{"formula": "monoclinic RbTbMo2O8", "sg": "C2/c", "xc": "HSE06", "remark": "4f moments left out", "total magnetic moment per atom [μB/atom]": 0.0}
{"formula": "monoclinic In5Se", "sg": "C2/m", "xc": "r2SCAN", "total magnetic moment per atom [μB/atom]": 0.0}
{"formula": "monoclinic Ba3InN", "sg": "C2/m", "xc": "r²SCANh", "remark": "the magnetic order is undecided", "total magnetic moment per atom [μB/atom]": 0.0}
{"formula": "Fe8Al", "sg": "R-3", "xc": "r2SCAN", "total magnetic moment per atom [μB/atom]": 2.2}
{"formula": "tetragonal Th2Ni2Hg", "sg": "P4/mbm", "xc": "r2SCAN", "total magnetic moment per atom [μB/atom]": 0.0}
{"formula": "chalcopyrite LiInTe2", "xc": "r²SCAN+rVV10", "total magnetic moment per atom [μB/atom]": 0.0}
{"formula": "Ca7PbTi16O40", "sg": "Fmm2", "xc": "r²SCANh", "total magnetic moment per atom [μB/atom]": 0.0}
{"formula": "orthorhombic Ti5MnCo6", "sg": "Immm", "xc": "r2SCAN", "total magnetic moment per atom [μB/atom]": 0.7}
{"formula": "monoclinic BaCuSe2", "sg": "P2_1/c", "xc": "HSEsol", "total magnetic moment per atom [μB/atom]": 0.0}
{"formula": "α-LiFeO2-type LiInO2", "xc": "r2SCAN", "total magnetic moment per atom [μB/atom]": 0.0}
{"formula": "K2Ca2Si2O7", "sg": "P63/mcm", "xc": "r2SCAN", "total magnetic moment per atom [μB/atom]": 0.0}
{"formula": "monoclinic Sc5Se2", "sg": "C2/c", "xc": "r2SCAN", "total magnetic moment per atom [μB/atom]": 0.0}
{"formula": "hexagonal RbTi3Te5", "sg": "P6/mmm", "xc": "r²SCAN+rVV10", "total magnetic moment per atom [μB/atom]": 0.0}
{"formula": "Cu8Ga7OsO16", "sg": "P1", "xc": "r²SCANh", "remark": "the magnetic order is undecided", "total magnetic moment per atom [μB/atom]": 0.0}
{"formula": "cubic U3Ni3Sn4", "sg": "I-43d", "xc": "r2SCAN", "total magnetic moment per atom [μB/atom]": 0.0}
{"formula": "cubic Ti3Sn", "sg": "Pm-3m", "xc": "r²SCAN+rVV10", "total magnetic moment per atom [μB/atom]": 1.0}
{"formula": "orthorhombic SrRhSn4", "sg": "Cmcm", "xc": "r²SCAN+rVV10", "total magnetic moment per atom [μB/atom]": 0.0}
{"formula": "trigonal Ge2Sb2Te4S", "sg": "P-3m1", "xc": "HSE06+D3", "total magnetic moment per atom [μB/atom]": 0.0}
{"formula": "tetragonal CaCo2B2", "sg": "I4/mmm", "xc": "r2SCAN", "total magnetic moment per atom [μB/atom]": 0.0}
{"formula": "monoclinic Mg2HgSe3", "sg": "Cc", "xc": "r²SCAN+rVV10", "total magnetic moment per atom [μB/atom]": 0.0}
{"formula": "cubic Pb8Zr7SnO24", "sg": "Pm-3m", "xc": "r²SCANh", "total magnetic moment per atom [μB/atom]": 0.0}
{"formula": "rhombohedral Ca3In2Cl8", "sg": "R-3m", "xc": "r²SCAN+rVV10", "total magnetic moment per atom [μB/atom]": 0.0}
{"formula": "CrB-type ThIr", "xc": "r2SCAN", "total magnetic moment per atom [μB/atom]": 0.0}
{"formula": "β-NbPt3", "xc": "r2SCAN", "total magnetic moment per atom [μB/atom]": 0.0}
{"formula": "tetragonal Mg2Rh5SiB2", "sg": "P4/mbm", "xc": "r2SCAN", "total magnetic moment per atom [μB/atom]": 0.0}
{"formula": "cubic Mg6VO8", "sg": "Fm-3m", "xc": "r2SCAN", "total magnetic moment per atom [μB/atom]": 0.0}
{"formula": "LaFeGeH", "sg": "P4/nmm", "xc": "r2SCAN", "total magnetic moment per atom [μB/atom]": 0.0}
{"formula": "rhombohedral TiNb3O6", "sg": "R-3", "xc": "r²SCAN+U", "total magnetic moment per atom [μB/atom]": 0.0}
{"formula": "TiTa2Nb2", "sg": "I4/mmm", "xc": "r2SCAN", "total magnetic moment per atom [μB/atom]": 0.0}
{"formula": "monoclinic Pd4AgAl", "sg": "C2/m", "xc": "r2SCAN", "total magnetic moment per atom [μB/atom]": 0.0}
{"formula": "tetragonal ThRh4B4", "sg": "P4_2/nmc", "xc": "r2SCAN", "total magnetic moment per atom [μB/atom]": 0.0}
{"formula": "monoclinic Sc31AsO64", "sg": "Cm", "xc": "r2SCAN", "total magnetic moment per atom [μB/atom]": 0.0}